Simulation summary

PET-MAD-S 1.6 (machine-learned potential) gives rhombohedral ordered Sc₀.₅In₀.₅N (space group R3̄m) (+0.8% uniaxial deformation along [0001]) a V/N of 12.0 A^3/atom.